| compound | system | method | remark | result |
|---|---|---|---|---|
| clean Si-Co-Si trilayer-terminated CoSi2(111) | surface Co atom (bonded to 7 Si, and to C of the adsorbate; 0.5 Å below the adsorbate-free surface's top heavy atom) beside reacted HCOOH (split into OH (on Si) and CHO (on Co and Si)), surface concentration Γ = 0.91 nm⁻² | PBEsol ΔSCF on r2SCAN+rVV10 geometries | its lab check passed, but had no case like this; other products may be lower | Co 2p3/2 BE shift from the substrate signal 0.39 eV |
| bare Co(0001) | surface Co atom (bonded to 9 Co, and to C and Mo of the adsorbate; level with the adsorbate-free surface's top heavy atom) beside intact adsorbed Mo(CO)6, coverage 1.19 per nm² | r2SCAN ΔSCF on r2SCAN+rVV10 geometries | its lab check passed, but had no case like this; at best metastable, as a reacted form is lower; about the mean of a spin-split line | Co 2p3/2 BE shift from the substrate signal -0.01 eV; initial-state contribution to the substrate-referenced cobalt 2p3/2 binding-energy shift -0.06 eV; final-state contribution to the Co 2p3/2 core-level shift relative to the substrate peak 0.05 eV |
| bare NiAl(110) | Co atom (bonded to 7 C, and to Al of the surface) of intact adsorbed CoCp(CO)2, coverage 1.08 per nm² | PBEsol ΔSCF on r2SCAN+rVV10 geometries | not checked against measurements; less sure for a transition metal in a compound | core-level Co 2p3/2 binding-energy shift (relative to Co bonded to 7 C in gaseous CoCp(CO)2, after adding the adsorbate-free surface's work function) -2.53 eV |
| clean Ru(0001) | Co atom (in C5H5Co; bonded to 5 C, and to 3 Ru of the surface) of the adsorbed product of the step Co(C5H5)(CO)* → Co(C5H5)* + CO* (earlier: CoCp(CO)2 dissociates at its bond to CO), surface concentration Γ = 0.99 nm⁻² | PBEsol ΔSCF on r2SCAN+rVV10 geometries | not checked against measurements; not fully relaxed in its magnetic state; may be in another magnetic state; the product may have lower forms; less sure for a transition metal in a compound | core-level Co 2p3/2 binding-energy shift (relative to Co bonded to 7 C in gaseous CoCp(CO)2, after adding the adsorbate-free surface's work function) -2.75 eV |